With r2SCAN-D4//ωB97X-D3(BJ), we obtain for gaseous TaCl3(NH2) (name: amidotrichlorotantalum) (remark: not checked against measurements) a vertical ionization energy of 6.97 eV, an adiabatic ionization energy of 6.57 eV, a vertical electron affinity of 0.63 eV, an adiabatic electron affinity of 1.28 eV and an anion vertical detachment energy of 2.06 eV. Calculations on Mo(C6H6)2 adsorbed on a full inhibitor layer of bis(dimethylamino)dimethylsilane (bound by SiMe2(NMe2)2 + H* → SiC4H12N* + C2H7N; 2.1 per nm²), less one molecule per cell, on a-SiO<sub>2</sub> slab with 4.1 surface OH per nm² (1.45 nm² surface unit cell) with transition-state theory on HSE06-D3(BJ)//r2SCAN+rVV10 (remark: not checked against measurements; a structure isn't fully relaxed; one patch of a glass that a learned potential made; the reference layer relaxed to a lower form; the slab has a lower form; with estimated vibrations) yield a Arrhenius activation energy of molecular desorption (250 °C) of 0.68 eV, a log10 of the rate constant of molecular desorption in s⁻¹ (150 °C) of 8.3, a log10 of the rate constant of molecular desorption in s⁻¹ (250 °C) of 9.9 and a log10 of the rate constant of molecular desorption in s⁻¹ (350 °C) of 10.9.